{"formula": "Ag₂Se (silver selenide)", "sg": "Cmcm", "xc": "HSE12s", "calculated minimum direct band gap [eV]": 1.407, "observed": "Ag2Se (P212121): band gap = 0.07 eV (approximate)"}
{"formula": "Cs3TcO4", "sg": "I-42m", "xc": "DFT-r2SCAN", "E_form [eV per atom]": -1.74}
{"formula": "Mn₂Ge (manganese germanide)", "sg": "P6₃/mmc", "case": "non-spin-polarized", "xc": "DFT (LDA)", "remark": "doubtful: it includes the strain energy of another functional's geometry", "energy difference ΔE with respect to the ferromagnetically initialised state [meV per Mn atom]": 265.6}
{"formula": "intermetallic Y₂Hg₂In", "sg": "P4/mbm", "xc": "DFT-HSE06", "remark": "doubtful: it includes the strain energy of another functional's geometry", "E_form [eV per atom]": -0.58}